triclinic HgUI6 (P-1, No. 2) / r2SCAN+rVV10 / mean electron mass 48.00 electron masses
triclinic K2Li2SiO4 (P-1, No. 2) / DFT-r2SCAN / mean electron mass 0.51 electron masses
monoclinic BaSmTcN4 (P21/m, No. 11) / DFT-r2SCAN / mean electron mass 1.60 electron masses
cubic Cs3Sb (Fm-3m) / r2SCAN+rVV10 / mean electron mass 0.50 electron masses
cubic LaInF6 (Fm-3m, No. 225) / DFT-r2SCAN / mean electron mass 0.83 electron masses
monoclinic YTi(PO4)2 (C2, No. 5) / r2SCAN+U / mean electron mass 13.00 electron masses
tetragonal ErOBr (P4/nmm, No. 129) / r2SCAN+rVV10 / mean electron mass 0.55 electron masses
Li3TeI (P21/m) / r2SCAN+rVV10 / mean electron mass 0.45 electron masses
trigonal Sr3(SH)4S (P-3m1, No. 164) / r2SCAN+rVV10 / mean electron mass 0.86 electron masses
CsRbSiO2S (C2/m) / r2SCAN+rVV10 / mean electron mass 0.40 electron masses
tetragonal Cd2NiF6 (P42/mnm, No. 136) / r2SCAN+U / mean electron mass 0.48 electron masses
tetragonal Cu4HfS4 (I-42m, No. 121) / DFT-r2SCAN / mean electron mass 0.57 electron masses
trigonal FrIn(SeO4)2 (P-3, No. 147) / DFT-r2SCAN / mean electron mass 0.59 electron masses
monoclinic strontium chromate / DFT-r2SCAN / mean electron mass 9.70 electron masses
hexagonal Zr2At3Br3 (P-62m, No. 189) / r2SCAN+rVV10 / mean electron mass 1.20 electron masses
Li2AcBS4 (I-42m) / DFT-r2SCAN / mean electron mass 0.45 electron masses
triclinic C26H38N4O8P2 (P-1, No. 2) / r2SCAN+rVV10 / mean electron mass 7.60 electron masses
monoclinic Ga2AlCrS6 (C2/c, No. 15) / DFT-r2SCAN / mean electron mass 4.50 electron masses
monoclinic TbZnB5O10 (P21/c, No. 14) / DFT-r2SCAN / mean electron mass 0.71 electron masses
monoclinic TmScO2Se (P21/m, No. 11) / DFT-r2SCAN / mean electron mass 0.85 electron masses
orthorhombic calcium zirconate (Pbam, No. 55) / DFT-r2SCAN / mean electron mass 0.76 electron masses
monoclinic LaAl3O6 (C2/c, No. 15) / DFT-r2SCAN / mean electron mass 0.49 electron masses
Mg2ScPaN4 (P2/m) / DFT-r2SCAN / mean electron mass 1.30 electron masses
tetragonal Cs2RuBr6 (I4/mmm, No. 139) / r2SCAN+rVV10 / mean electron mass 17.00 electron masses
triclinic C15H15NO5 (P-1, No. 2) / r2SCAN+rVV10 / mean electron mass 10.00 electron masses
cubic AgFeCr4Se8 (F-43m, No. 216) / DFT-r2SCAN / mean electron mass 4.50 electron masses
orthorhombic nickel phosphate (Cmce, No. 64) / r2SCAN+U / mean electron mass 3.10 electron masses
monoclinic C4H6HgN8S2 (P21/c, No. 14) / r2SCAN+rVV10 / mean electron mass 3.50 electron masses
Pa(HPO3)2 (P-3m1) / r2SCAN+rVV10 / mean electron mass 5.40 electron masses
jeppeite (potassium hexatitanate) / DFT-r2SCAN / mean electron mass 7.70 electron masses
TaI2Br2 (Immm) / r2SCAN+rVV10 / mean electron mass 1.90 electron masses
C5H10Ag2N4S2 (P2/c) / r2SCAN+rVV10 / mean electron mass 1.90 electron masses